{"formula": "cubic ScAl3", "sg": "Pm-3m", "case": "N_i center", "xc": "PBEsol + defect scattering theory", "remark": "not checked against measurements", "specific residual resistivity (dilute limit) [μΩ cm per at.%]": 17.7}
{"formula": "reaction Hf(N(CH3)2)4(NH)* → Hf(N(CH3)2)4* + NH* on Hf/N-terminated HfN(100)", "xc": "optB88-vdW//rev-vdW-DF2", "remark": "this method puts whole depositions too far uphill; the program warned about an electronic state", "ΔE of reaction with adsorbates at infinite separation [eV]": 1.78}
{"formula": "NBN/Ir(111) adsorption system", "xc": "r2SCAN+rVV10//rev-vdW-DF2", "remark": "the same calculation in rev-vdW-DF2 missed its lab check", "formation energy taking NH3(g), BH3(g) and H2(g) as reference states [eV]": 0.52}
{"formula": "gas-phase reaction PH2(OSiMe3) → PH + SiMe3(OH)", "xc": "PBE0-D3(BJ)", "remark": "not checked against measurements", "heat of reaction at 298 K (ΔH, negative if exothermic) [kJ mol⁻¹]": 212.3, "entropy of reaction, ΔS_rxn (T = 298 K, P = 1 bar) [J/(mol K)]": 150}